Crystal, Space group, System, Functional, d_max from Si to its first coordination shell [Å], Change in cell volume [%]
GeO4Si, "C2, #5", pressure: 9 GPa, GGA-PBEsol, 1.630, -21.35